mBJ run on trigonal ordered Cd0.25Zn0.75Se0.75Te0.25 (P3m1, no. 156) finished: me* = 0.19 m0
DFT (PBEsol) run on CaMgTl2Cl6 (R-3) (remark: doubtful) finished: me* = 0.62 m0
DFT (r2SCAN) run on Cs3HF2 (P-3m1) finished: me* = 0.51 m0
WC run on SrHN (I4mm) finished: me* = 0.28 m0